Calculations on a V_O–H pair near the monoclinic HfO$_2$(001)/amorphous SiO$_2$ heterointerface (0.2 Å from interface 1 in m-HfO$_2$) with HSE06 (remark: one site in one model; the defect moves or rebonds away from this site; its depth differs with its charge) yield a net magnetic moment (spin only) in charge state 0 of 1 Bohr magnetons, a nearest-neighbor distance of the H atom, to Si, charge state 0 of 1.474 Å, a q$_{IAO}$(H), charge state 0 of -0.18 e and a largest Hirshfeld atomic magnetic moment, on Hf, in charge state 0 of 0.42 Bohr magnetons.
Calculations on an interstitial C atom close to the interface between Al$_2$O$_3$ and 4H-SiC(0001) (C-face (000$\bar{1}$) 4H-SiC/a-Al$_2$O$_3$ interface 2, 4.4 Å into the Al$_2$O$_3$, 1 Al + 2 O bonds when charged +2, 3 Al + 1 O bonds when charged -2) with HSE06 (remark: one site in one model) yield a net magnetic moment (spin only) in charge state 0 of 0.00 Bohr magnetons, a nearest-neighbor distance of the C atom, to O, charge state 0 of 1.260 Å and a q$_{IAO}$(C), charge state 0 of -0.17 e.
Calculations on a Si vacancy with added H near the interface of SiO2 on 4H-SiC(11-20) (interface 1, 2.3 Å inside the 4H-SiC) with HSE06 (remark: one site in one model) yield a net magnetic moment (spin only) in charge state -2 of 1 Bohr magnetons, a nearest-neighbor distance of the H atom, to C, charge state -2 of 1.103 Å, a q$_{IAO}$(H), charge state -2 of 0.23 e and a largest Hirshfeld atomic magnetic moment, on C, in charge state -2 of 0.56 Bohr magnetons.
With HSE06, we obtain for Zn on Hf's site near the interface of amorphous HfO2 on amorphous InGaZnO4 (2.6 Å into the amorphous HfO2 from interface 2, at a site bonded to 6 O) (remark: one site in one model) a net magnetic moment (spin only) in charge state +2 of 0.00 Bohr magnetons, a nearest-neighbor distance of the Zn atom, to O, charge state +2 of 1.879 Å and a q$_{IAO}$(Zn), charge state +2 of 1.52 e.
Calculations on an N dangling bond (backed by two Si and one Ga) near the interface of Si3N4 on the polar faces of Al0.25Ga0.75N (1.3 Å into the amorphous Si3N4 from interface 1, the metal face, (0001), of Al0.25Ga0.75N against Si3N4) with HSE06 (remark: one site in one model) yield a net magnetic moment (spin only) in charge state -1 of 0.00 Bohr magnetons, a nearest-neighbor distance of the N atom, to Si, charge state -1 of 1.717 Å and a q$_{IAO}$(N), charge state -1 of -1.02 e.
Calculations on the oxygen vacancy with 2 neighboring O replaced by 2 N near the interface between amorphous SiO$_2$ and amorphous InGaZnO$_4$ (model 2) (6.6 Å into the a-InGaZnO$_4$ from interface 1) with HSE06 (remark: one site in one model; involves a charge at which two N have bonded as N2 or its anion) yield a net magnetic moment (spin only) in charge state +6 of 0.00 Bohr magnetons.